DFT results

Task: estimate the rev-vdW-DF2//r2SCAN+rVV10 result for the reaction N(surface) + 3/2 F2(g) → 3 F(surface) + 1/2 N2(g) on initially bare TiN(100), after replacing 2.8 N per nm² by 3 F each (0.71 nm² cell) (remark: not checked against measurements; a rebuilt layer, which a real surface needn't reach).
Answer: mean differential reaction energy over the range from zero to this coverage -10.24 eV